crystal	space group	case	method	result
γ-titanium aluminide	No. 123	-	PET-OMat-S (machine-learned potential)	V/N 16.2 Å^3/atom
SrCaPt3Cu	R3m	-	RPA@r2SCAN	mixing enthalpy with respect to R-3m Ca₂Pt₃Cu and R-3m Sr₂Pt₃Cu 8.698 meV atom⁻¹
Al8P4As3Sb	P3m1	-0.75% uniaxial strain along [11-20]	SevenNet-0 (machine-learned potential)	V/N 22.7 Å^3/atom
CaAgSCl	No. 160	-	rVV10	electron effective mass m* 0.33 m0